When bismuth antimonide (BiSb) in R3m, #160 is calculated with DFT-PBE (remark: doubtful: the gap is so narrow that the bands may be crossed or inverted), the theoretical smallest direct gap is 0.373 eV.
When Sn2GeS3 in P-3m1, #164 is calculated with DFT-PBEsol, the elastic constant C44 is 58.87 GPa, the Poisson's ratio (Hill average) is 0.252, the longitudinal speed of sound in a polycrystal is 4.764 km/s, the transverse speed of sound in a polycrystal is 2.742 km/s and the elastic Debye temperature is 323.1 K.
Measurements on unstrained Fe5Si3 (D8_8 (Mn5Si3 type), P63/mcm) find an ordered moment of 1.55 μB (for Fe, 0 K, 6g site). We ran r2SCAN+rVV10 on η-Fe5Si3 (+2% biaxial strain in the (0001) plane) and found that its density of states within about 0.4 eV of the Fermi level is 0.700 states/eV per atom, its spin polarisation near the Fermi level is -60.84 % and its largest spin moment on one atom is 2.323 μB.
We ran DFT-HSE06 on ScCuCr2S4 in P4/mmm, #123 and found that its largest spin moment on one atom is 2.482 μB.